DFT results

[HSE06] lithium disulfide (P-1): D_calc = 1.820 g/cm³, average nearest-neighbor distance = 2.278 Å, lattice constant a = 4.141 Å, length of lattice vector c = 5.033 Å, mean distance between the sulfur site and the 7 closest atoms = 2.549 Å
[r2SCAN] VAu (P4/mmm): D(E) averaged from about 0.2 eV below to about 0.2 eV above EF = 1.195 states/eV per atom, mean Fermi velocity ⟨vF⟩ = 3.609 10⁵ m/s, Drude plasma energy ħω_p averaged over directions = 5.822 eV, ab-plane unscreened plasma frequency = 6.195 eV, Drude plasma energy ħω_p along the c axis = 4.992 eV, orientation-averaged ρλ product = 6.346 10⁻¹⁶ Ω m²